Simulation summary

* β-silicon nitride (P63/m, #176), Sb_{Si}, charge 0, spin 1/2, about Cs symmetry, nucleus: N with 2 Si at 1.67 to 1.70 Å and 1 Sb at 2.03 Å, 2.03 Å from the atom with the most spin, mean of 2 alike: HSE06 hybrid DFT (remark: this charge is never the stable one) principal ¹⁴N hyperfine value (smallest in size) 63.0 MHz, principal ¹⁴N hyperfine value (middle in size) 63.1 MHz, principal ¹⁴N hyperfine value (largest in size) 96.7 MHz, core-polarization part of the isotropic ¹⁴N hyperfine coupling -10.2 MHz
* diffusion of the Al vacancy along the coincidence interface of Al3Sc(111) with Ta-terminated WC-type TaN(0001), lattices matched 1:4 by surface cells, in-plane rotation 0°, TaN lattice strained to fit by -1.6% and -1.6%: r2SCAN meta-GGA (remark: this method missed its lab check; an idealized interface) migration barrier (along [10-1]) 1.12 eV, migration barrier (along [-12-1]) 1.12 eV, migration barrier in the easiest direction minus the bulk's 0.07 eV, migration barrier in the easiest direction minus the bulk's, plus the segregation energy 0.34 eV
* a-SiO2 (4.1 OH/nm²), MoF6 adsorbed on a full inhibitor layer of acetylacetone (enol) (bound by Hacac → C5H7O2* + H*; 0.7 per nm²), surface cell area 1.45 nm²: r2SCAN+rVV10 (remark: one patch of a glass that a learned potential made; the slab has a lower form) shortest distance from the molecule's F to the surface's H 1.98 Å, height of the precursor's Mo above the undisturbed layer's top heavy atom -2.4 Å, net Bader charge of the adsorbed molecule -0.04 e
* reaction Rh(acac)(CO)2* + H* → Rh(CO)2* + Hacac* on Al/Rh-terminated RhAl(110), Hacac: acetylacetone (enol), acac: acetylacetonate: RPBE//rev-vdW-DF2 (remark: the saddle is only one stage's, and another may be higher; DFT didn't follow the whole path) activation barrier from the separately adsorbed reactants 0.26 eV
* Br substituting for one Al atom at a depth of 2.2 Å in Al/Ir-terminated IrAl(110): RPBE on rescaled rev-vdW-DF2 geometries (remark: the same calculation in rev-vdW-DF2 missed its lab check on pure metals) substitution energy (Br taken from gaseous HBr minus ½ H2, Al returned to solid Al) 6.69 eV, segregation energy (from the like site 4.4 Å deep, negative if this site is favored) -0.87 eV
* Li-for-Zn substitution at the (21-30) 180° domain wall of wurtzite-structure ZnO, stepped IDB* (a kink each 2½ cells), propagating through movement of those kinks, net defect charge -1, one defect in each 89 Å² of wall: r2SCAN+rVV10 (remark: not checked against measurements) barrier for the same area of wall without the defect 0.491 eV
* Pca2_1 HfO2(111) ferroelectric capacitor with Cu(111) electrodes under short-circuit boundary conditions, MFM stack with abrupt interfaces, single-domain FE of 6 cation layers, FCC copper strained to the FE lattice, P counted from nonpolar cubic fluorite: HSE06 band edges on the r2SCAN+rVV10 line-up (remark: this method missed its lab check; the electrode is strained by up to 6.2%; an electrode reconstructed) electron barrier (interface that the polarization points away from) 2.30 eV, electron barrier (interface that the polarization points toward) 2.14 eV, hole barrier (interface that the polarization points away from) 3.81 eV, hole barrier (interface that the polarization points toward) 3.96 eV
* non-crystalline In–Ga–Zn oxide with [In]:[Ga]:[Zn] = 2:3:1, O atom (neighbours Ga at 1.84 Å (which has 4 O), Zn at 1.99 Å (5 O), In at 2.11 Å (5 O); 2.63 Å from the defect) at interstitial H (charge 0; as H on metal; nearest metals Zn at 1.9 Å, Zn at 1.9 Å, In at 2.8 Å, In at 3.0 Å and Ga at 3.2 Å): HSE06 on r2SCAN geometries (remark: a learned potential made the glass; this form is never the stable one in HSE06) isotropic ¹⁷O hyperfine coupling -8.5 MHz, principal ¹⁷O hyperfine value (smallest in size) 3.8 MHz, principal ¹⁷O hyperfine value (middle in size) 4.1 MHz, principal ¹⁷O hyperfine value (largest in size) -33.4 MHz
* otherwise H-saturated Si(001)(2×1), reaction SiCl4(g) → SiCl3* + Cl* (dissociative adsorption; SiCl3 goes to the Ge atom and Cl to the Si atom) at neighbouring atoms of two dimers in one row (bare Si and bare Ge), 2.36 nm² supercell: HSE06-D3(BJ)//r2SCAN+rVV10 (remark: r2SCAN+rVV10 missed its lab check on barriers) activation barrier (from the adsorbed state) 0.35 eV, transition-state energy (relative to the separated reactants) -0.14 eV, reverse barrier 2.60 eV, overall barrier (largest rise from any state to a later one) 0.35 eV
* the gas-phase dissociation TaH⁻ → Ta⁻ + H: ωB97M-V//ωB97X-D3(BJ) (remark: not checked against measurements; includes a large, rough spin-orbit shift; an atom's spin-orbit lowering may be too small) dissociation energy at 0 K 3.25 eV
* surface reaction MoO2Br2_ads → MoOBr2_ads + O_ads on Mo(110) with 14.3 × 10¹⁴ cm⁻² of preadsorbed Zn, supercell area of 1.12 nm²: rev-vdW-DF2 (remark: DFT didn't follow the whole path) Mo-O distance in the transition state (breaking bond) 3.09 Å, magnitude of the transition state's imaginary frequency (rigid slab) 21 cm-1, net Bader charge on the adsorbate in the transition state -1.48 e, zero-point correction to the forward barrier -0.02 eV
* O vacancy holding two H in amorphous In-Ga-Zn oxide (In:Ga:Zn = 3:2:1), mean across sites: DD-PBE0 (remark: a learned potential made the glass; not checked against measurements; in r2SCAN it would probably ionise first at some sites) lowest single-hop barrier (charge 0, H moves among the metals) 0.74 eV, lowest single-hop barrier (charge 0, from two H on metals to one H on metal and a hydroxyl) 1.34 eV
* a-HfO2 (6.7 OH/nm²), Hf atom (bonded to 4 O, and to 3 O of the surface) of intact adsorbed Hf(OMe)4, θ = 0.84 nm⁻²: r2SCAN ΔSCF on r2SCAN+rVV10 geometries (remark: its lab check passed, but had no case like this; one small patch, and a learned potential made the glass; less sure for a transition metal in a compound) core-level Hf 4f7/2 binding-energy shift (relative to the substrate's own line) 0.75 eV, initial-state part of the Hf 4f7/2 shift (relative to the substrate's own line) 0.68 eV, final-state (screening) part of the Hf 4f7/2 shift (relative to the substrate's own line) 0.07 eV
* polar orthorhombic (Pca21) Hf0.5Zr0.5O2 with Sc on 6.25% of the cation sites and compensating vacancies on 1.56% of the O sites, (001) film at +3% biaxial strain, one quasi-random Hf15Zr15Sc2O63 cell: r2SCAN+rVV10 (remark: not checked against measurements) mean static permittivity (at fixed strain) 26.4, static permittivity normal to the film (at fixed strain) 27.3, mean optical permittivity 4.83, static permittivity along the long axis a (at fixed strain) 21.4, static permittivity along b (at fixed strain) 30.5, static permittivity along the polar axis c (at fixed strain) 27.3
* CH3C(CH3)O(a) → CH3C(CH2)O(a) + H(a) on the Ru(0001) facet: optB88-vdW//rev-vdW-DF2 (remark: not checked against measurements) reaction energy (each species adsorbed separately) -0.49 eV
* Be-substituted polar orthorhombic Hf0.5Zr0.5O2 with Be on 3.12% of cation sites and 1.56% of the O sites vacant to compensate it, (111) film, +2% biaxial strain, Zr16Hf15BeO63 SQS cell, single domain, axis 1 = long axis, axis 3 ∥ P (fluorite reference): DFT (PBEsol) (remark: not checked against measurements) elastic constant C11 277 GPa, elastic constant C22 360 GPa, elastic constant C33 354 GPa, elastic constant C23 112 GPa, elastic constant C13 80 GPa, elastic constant C12 106 GPa
* 3C-silicon carbide, Ca_{Si}, q = -1, 1 unpaired spin, defect density 1e20 cm⁻³, without phonon-carrier scattering: r2SCAN + T-matrix and Boltzmann transport (remark: this method missed its lab check on dopants that give free carriers; leaves out scattering by the defect's spin or reorientation; may not be converged in the phonon mesh) lattice thermal conductivity at 300 K (with only the defect's mass change) 425 W/(m K)
* P42/nmc-phase Hf0.5Zr0.5O2 with 3.12% La and 3.12% Sc cation substitution, compensated by vacancies on 1.56% of the O sites, cell and ions relaxed to zero stress, single Hf15Zr15LaScO63 SQS cell: HSE06 on r2SCAN+rVV10 geometries (remark: not checked against measurements; the tetragonal cell is distorted, and is tetragonal only on average) highest filled level relative to the polar Pca21 phase's (aligned at the anions) -0.08 eV, lowest empty level relative to the polar Pca21 phase's (aligned at the anions) 0.73 eV
* fluorinated bixbyite In2O3(111), with 3.4 F per nm², reaction InCl* + F* + HCl(g) → InCl2* + HF(g) at a top In atom (originally bonded to 3 O and 3 F), 1.78 nm² cell: HSE06-D3(BJ)//r2SCAN+rVV10 (remark: not checked against measurements; a state may be metastable) reaction energy of the ligand's uptake -0.52 eV
* amorphous In-Ga mixed oxide with a molar In-to-Ga ratio of 2:1, O atom (bonded to 4 In; 3.37 Å from the defect) at an O vacancy holding one H (charge -1; as H on metal; the missing O was bonded to 2 In and 1 Ga; nearest metals In at 1.4 Å, In at 1.9 Å, Ga at 2.2 Å, In at 3.4 Å and In at 3.4 Å): r2SCAN meta-GGA (remark: not checked against measurements; a learned potential made the glass; metals trap two of the electrons, and in HSE06 such forms are almost never as stable as charge +1; without the cell's charged background, about 0.2 eV higher per unit of positive charge; with the core hole its sign may differ) initial-state O 1s binding-energy shift (relative to its element's mean in the defect-free film) -0.20 eV, initial-state O 1s binding-energy shift (relative to the same atom without the defect) 0.02 eV
* Si-terminated hexagonal MoSi2(10-11) with one Mo atom 2.4 Å below the surface replaced by As: rev-vdW-DF2 (remark: this method missed its lab check on pure metals; metastable, as a structure with a displaced host atom lies over 1 eV lower) substitution energy (As taken from gaseous AsH3 minus 3/2 H2, Mo returned to solid Mo) 2.99 eV, segregation energy (from the like site 4.6 Å deep, negative if this site is favored) -0.83 eV
* gaseous Ir(OMe), name: methoxoiridium: ωB97M-V//ωB97X-D3(BJ) (remark: a ground state's spin is unsure) Ir 5d share of the extra electron's orbital in the relaxed anion 91 %, Ir 6s share of the extra electron's orbital in the relaxed anion 7 %, root-mean-square radius of the extra electron's orbital in the relaxed anion 1.2 Å
* gas-phase reaction Nb(nPr)Cl4 → NbCl4 + nPr: PBE0-D3(BJ) (remark: not checked against measurements) bond dissociation enthalpy at 298 K 150.9 kJ/mol, reaction entropy at 298 K and 1 bar 197 J/(mol K)
* YRh2Si (P63/mmc, #194), crystal structure from r2SCAN: DFT (PBEsol) mean Fermi velocity 4.79 ×10⁵ m/s